compound  system  theory  remark  IR intensity per cell summed over both in-plane directions [km/mol]
Si(100)-(2×1)-H phase with all dimers doubly occupied as H–Si–Si–H  band of the rock of CH3 bonded to C (mixed with the rock of CH2 bonded to two C; rock of CH2 bonded to C and Si; the 3rd highest in wavenumber of 3 such; one mode per cell) at the reacting site after the step Si-H* + Si(nPr)Cl3 → Si-Si(nPr)Cl2* + HCl, supercell cross-section 1.2 nm²  PBEsol  not checked against measurements; the product may have lower forms; rough, from few k-points  9.5